Within PBE+D3, AlInBPAs2 (C2221) (remark: doubtful: it includes the strain energy of another functional's geometry) is found to have a ΔH_mix relative to In2BPAs2 (I-4m2) and Al2BPAs2 (I-4m2) of 3.488 meV atom⁻¹.
Within PBE, AlIn3B2P2As4 (C2) is found to have a ΔH_mix relative to In2BPAs2 (I-4m2) and Al2BPAs2 (I-4m2) of 4.537 meV atom⁻¹.